At the rev-vdW-DF2 level, Ta(NH)F2 on N-terminated ε-TaN(10-11) shows a net Bader charge of the adsorbate of -0.59 e, an adsorption-induced work function change at a coverage of one adsorbate per 1.12 nm² of -0.20 eV and a wavenumber of the stiffest harmonic adsorbate mode of 3289 cm⁻¹.
According to transition-state theory on rev-vdW-DF2//r2SCAN+rVV10, the reaction Hf(NMe2)4 → Hf(NMe2)3* + NMe2* (Hf(NMe2)4 = tetrakis(dimethylamido)hafnium) at a full inhibitor layer of 1-hexyne (bound by BuCCH → C6H9* + ½ H2; 5.4 per nm²) on bare W(110) (1.48 nm² cell, gas at 10 Pa) (remark: not checked against measurements; from a constrained structure, not a true saddle; the final products' energy is unknown; with estimated vibrations) has a log10 of the net rate per site in s⁻¹ at 150 °C, ignoring competing reactions of -76.6, a log10 of the net rate per site in s⁻¹ at 250 °C, ignoring competing reactions of -63.3 and a log10 of the net rate per site in s⁻¹ at 350 °C, ignoring competing reactions of -54.2.
At the rev-vdW-DF2//r2SCAN+rVV10 level, the reaction O-H* + Hf(NMe2)4 → O-Hf(NMe2)3* + HNMe2 (first ligand exchange) on hydroxylated bixbyite In2O3(111), with 3.4 bridging OH per nm² (1.78 nm² cell) (remark: not checked against measurements) shows an E_ads before reaction (negative = bound) of -1.74 eV, a net reaction energy including product desorption, from separated reactants to separated products of -1.44 eV, a reaction energy from separated reactants to separated products, best site found of -1.71 eV, an energy of reaction from isolated reactants to adsorbed products, before any product desorbs of -1.76 eV and an E_des of the gaseous product of 0.33 eV.
According to rev-vdW-DF2, LaCp3 adsorbed on bare Cu(111) (adsorbed without dissociation, 1.14/nm²) (remark: the same calculation in r2SCAN+rVV10 missed its lab check; at best metastable, as a reacted form is lower in r2SCAN+rVV10) has an adsorption energy (negative if bound) of -0.94 eV.
According to r2SCAN on r2SCAN+rVV10 geometries, 2H-stacked MoSe2 (P63/mmc) in which niobium substitutes for 3.12% of the molybdenum atoms (impurity density 5.0×10²⁰ cm⁻³) (undoped r2SCAN+rVV10 cell shape and volume, layered bulk with periodically placed neutral dopants) (remark: the same calculation in HSE06 missed its lab check) has a spin-orbit correction to the optical mass of the rigid-band host at equal hole concentration of 0.0 %.
According to r2SCAN meta-GGA, a Co substitutional on Mg in magnesium oxide (MgO) (lowest-energy structure taken separately for each charge) (remark: the supercell may bias an open shell's anisotropy; a doubtful electronic state; not checked against measurements) has a biaxial strain coefficient of the formation energy, (001) plane, tensile strain positive, charge state q = 0 of -7 meV/% and a strain coefficient of the formation energy for uniaxial stress along [110], tension positive, charge state q = 0 of -3 meV/%.
According to RPBE on rescaled r2SCAN geometries (VASP), Ru substituting for Al at the (111) coherent twin boundary in aluminum (Al) (Fm-3m) (bulk site taken as the zero of energy) (remark: not checked against measurements; the reference site may not be converged) has an E_seg (hexagonal stacking, 0.0 Å from the fault midplane) of 0.022 eV, a segregation energy in a cubic-stacked layer 2.3 Å from the fault centre of 0.200 eV and a segregation energy in a cubic-stacked layer 4.6 Å from the fault centre of -0.013 eV.
According to r2SCAN meta-GGA, an O atom (bonded to 2 Ga and 1 Zn; 3.08 Å from the defect) at an O vacancy holding one H (charge -1; as H on metal; the missing O was bonded to 3 Ga; nearest metals In at 1.6 Å, Zn at 1.7 Å, In at 2.6 Å, Ga at 2.7 Å and Zn at 3.9 Å) in amorphous 1:2:1 indium-gallium-zinc oxide (remark: such values missed their lab check; a learned potential made the glass; metals trap two of the electrons, and in HSE06 such forms are almost never as stable as charge +1) has a ¹⁷O quadrupolar coupling constant C_Q of -4.46 MHz and an asymmetry parameter of the nuclear quadrupole interaction of 0.79.
At the r2SCAN ΔSCF on r2SCAN+rVV10 geometries level, an N atom (bonded to 2 C and Si, and to Al of the surface) of intact adsorbed SiMe3(NMe2) on clean (10-10)-oriented AlN surface (surface concentration Γ = 1.08 nm⁻²) (remark: not checked against measurements; at best metastable, as a reacted form is lower) shows a N 1s core-electron binding energy (CEBE) relative to that of N with 2 C and one Si as bonded neighbours in the free Me3SiNMe2 molecule of 1.06 eV, an initial-state contribution to ΔEB(N 1s), referenced to the N site with one Si and 2 C neighbors in (CH3)3SiN(CH3)2(g) of 2.52 eV and a screening part of the nitrogen 1s core-level shift measured from N with 2 C and one Si as bonded neighbours in SiMe3(NMe2) vapour of -1.46 eV.
At the rev-vdW-DF2 level, Al(N(CH3)2)2Cp adsorbed on Al/Ir-terminated IrAl(110) (remark: this method missed its lab check) shows an E_form vs. Al(N(CH3)2)2Cp(g) of -3.62 eV and a formation energy relative to Al(s), CH4(g), NH3(g) and H2(g) of 5.60 eV.
According to r2SCAN with HSE06 band edges, Sb on B's site in BN (F-43m) (remark: an unsure finite-size correction; such peaks were too low in GaN) has a PL band maximum ħω_max for radiative capture of a VBM hole in charge state +1 of 2.96 eV.
According to B3LYP-D4/C-PCM, the fourth transition state in the aqueous cleavage of the Si-N bond of Si(NH2)2-NH in the ring Si(NH2)2NH(SiH2NH)2 (a cluster model of silicon nitride) by OH⁻ (3 further explicit waters, etchant at 1 mol/L, associative path; at this point: Si-N breaks and 2 H transfers) has a Si–N distance to the leaving group of 2.128 angstrom and a magnitude of the unstable-mode frequency of 479 cm⁻¹.
According to HSE06 ΔSCF on r2SCAN+rVV10 geometries, a C atom (in CH3; bonded to 3 H, and to Zn of the surface) of reacted InMe3 (split into C2H6In (on O) and CH3 (on Zn)) on (0001) face of wurtzite-structure ZnO after hydroxylation, carrying 5.6 OH bridges per nm² (surface concentration Γ = 0.92 nm⁻²) (remark: not checked against measurements; the slab has an unscreened polarization field; other products may be lower) has a ΔBE(C 1s) vs. C bonded to 3 H and In in InMe3(g) of -3.32 eV.
According to rev-vdW-DF2//PBE0-D3(BJ), the gas-phase reaction Al(dmap)Cl2 → Al(CH3N(CH2)CH3)Cl2 + CH3CHO (dmap: 1-dimethylamino-2-propoxide) (remark: not checked against measurements) has a ΔH_rxn at 298 K of 255.2 kJ mol⁻¹.
According to r2SCAN meta-GGA, a Ga atom (bonded to 5 O; 2.71 Å from the defect) at interstitial H (charge +1; as a hydroxyl; nearest metals Ga at 2.5 Å, Zn at 2.5 Å, Ga at 2.7 Å, Ga at 3.4 Å and In at 3.4 Å) in InGaZnO4 (amorphous, quench rate = 270 K/ps) (remark: not checked against measurements; a learned potential made the glass; without the cell's charged background, about 0.2 eV higher per unit of positive charge; with the core hole its sign may differ) has an initial-state Ga 1s core-level binding energy shift relative to the Ga average in the defect-free film of 0.13 eV and an initial-state Ga 1s core-level binding energy shift relative to the same atom in the defect-free structure of 0.41 eV.
At the r2SCAN meta-GGA level, a dangling bond of O3≡Si• type near the SiO2/Si0.75Ge0.25(110) interface (Si0.75Ge0.25 strained to Si) (4.3 Å into the amorphous SiO2 from interface 2, total charge +1, reaction: Si-H + H on an anion → bare Si + H2) (remark: one path at one site in one model; the same calculation in HSE06 missed its lab check) shows an Ea (forward) of 0.83 eV, a reverse energy barrier of 0.14 eV and a reaction energy ΔEr (EFS − EIS) of 0.69 eV.
At the HSE06 on r2SCAN geometries level, S_Te at the ISF on the (111) plane in zinc telluride (ZnTe) (F-43m) (net charge 0 e) (remark: not checked against measurements) shows a segregation energy at the site closest to the fault plane (negative = bound) of 0.013 eV and a segregation energy at the lowest-energy site near the fault (negative = bound) of 0.006 eV.
At the transition-state theory on optB88-vdW//r2SCAN+rVV10 level, the reaction N-H* + Ru(EtCp)2 → N-Ru(EtCp)* + EtCpH (Ru(EtCp)2 = bis(ethylcyclopentadienyl)ruthenium) at a full inhibitor layer of hexafluoroacetylacetone (enol) (bound by Hhfac + NH2* → C5HO2F6* + NH3; 1.7 per nm²), less one molecule per cell, on a-Si3N4 slab terminated by NH2 (4.3 nm⁻²) and NH (4.3 nm⁻²) (lateral cell area 1.16 nm², under 10 Pa of gas) (remark: not checked against measurements; its edge-sharing tetrahedra may be unusually reactive; one patch of a glass that a learned potential made; the slab has a lower form; with estimated vibrations) shows an Arrhenius activation energy for reaction from the adsorbed state (250 °C) of 2.38 eV, a log10 of the first-order rate constant for reaction of the adsorbed species, in s⁻¹, at 250 °C of -10.0, a log10(k_rev/s⁻¹) at 250 °C of 5.6, an Arrhenius-form activation energy for release of the gaseous product from the surface at 250 °C of 1.35 eV, a log10 of the first-order rate constant for desorption of the gaseous product in s⁻¹ at 250 °C of 5.4 and a log10 of the reaction probability at 250 °C of -15.4.
At the HSE06 ΔSCF level, an O atom (bonded to 1 Ga at 1.89 Å, 1 Zn at 1.93 Å and 1 W at 1.97 Å; bonded to the added W; 1.9 Å into the amorphous InGa3Zn2O8 from the interface) at W on Ga's site with added H (charge +3; spin moment 1 μB; 2.7 Å into the amorphous InGa3Zn2O8 from the interface) in a stack of amorphous Al2O3 on amorphous InGa3Zn2O8 (remark: atoms' shifts narrowly missed their lab check; one small model of the interface; the mean of any spin-split line; includes a wider rearrangement of the stack; a lower structure may be missing) shows a defect-induced shift in the O 1s binding energy of the same atom of 0.83 eV.
According to r2SCAN (VASP), Ga on Al's site at the intrinsic stacking fault on (111) in AlP (F-43m) (charge 0) has a relaxation volume far from the fault of -0.5 Å3.
According to LAK on r2SCAN geometries, an O atom (neighbours In at 2.10 Å (which has 6 O), In at 2.18 Å (6 O), In at 2.23 Å (6 O); 2.8 Å from the defect) at an O vacancy (charge +1; the missing O was bonded to 3 In; nearest metals In at 2.0 Å, In at 2.1 Å, In at 2.9 Å, In at 3.2 Å and In at 3.7 Å) in amorphous InZnO_x (In/Zn = 2/1) (remark: a learned potential made the glass; it may ionize in a larger cell; this form is never the stable one in HSE06) has a s-channel spin population in the atom's projector augmented-wave sphere of 0.007 electrons and a p spin population ρp inside the atom's PAW sphere of 0.038 electrons.
According to harmonic transition-state theory on r2SCAN+rVV10//rev-vdW-DF2, SiFCH3* → CH3* + SiF* on Si-terminated tetragonal MoSi2(112) (remark: the same calculation in rev-vdW-DF2 missed its lab check on barriers) has a decadic logarithm of the forward rate coefficient in s⁻¹ at 200 °C of 0.4, a decadic logarithm of the forward rate coefficient in s⁻¹ at 300 °C of 2.5 and a decadic logarithm of the forward rate coefficient in s⁻¹ at 400 °C of 4.0.
According to transition-state theory on rev-vdW-DF2//r2SCAN+rVV10, the etch step (*Si)3SiF + H2O(g) → (*Si)3Si(OH) + HF(g) (H2O replacing F) on (111)-oriented silicon in which every top surface atom carries one F atom (1.15 nm² surface cell) (remark: r2SCAN+rVV10 missed its lab check on barriers) has a log₁₀[r(1 Torr, 25 °C)/s⁻¹] for reaction from the gas phase (r per free site) of -7.6, a log₁₀[r(1 Torr, 250 °C)/s⁻¹] for reaction from the gas phase (r per free site) of -3.5, a log₁₀[r(1 Torr, 600 °C)/s⁻¹] for reaction from the gas phase (r per free site) of -1.2, a log10 of the rate constant in s⁻¹ for reaction from the adsorbed state at 25 °C of -0.7 and a log10 of the rate constant in s⁻¹ for reaction from the adsorbed state at 250 °C of 4.4.
At the optB88-vdW//rev-vdW-DF2 level, the dissociation step H2(a) → 2 H(a) over Rh(111) with an acac surface density of 2.5 nm⁻² (1.57 nm² cell, acac: acetylacetonate) (remark: not checked against measurements) shows a reaction energy with each species adsorbed separately of -0.11 eV.